First-principles data

SrMg2Bi2(10-11) [P-3m1]/Zr3GeO8(103) [I-42m] stack
functional: r²SCAN+rVV10
separation work: 1.78 J/m2
closest atomic contact across the interface: 1.95 Å
interface dipole potential: -1.18 eV

W(100) [Im-3m]/MoO2(001) [P42/mnm] stack
functional: r²SCAN+rVV10
separation work: 4.59 J/m2
closest atomic contact across the interface: 1.87 Å
ΔΦ (W relative to MoO2): -0.0286 eV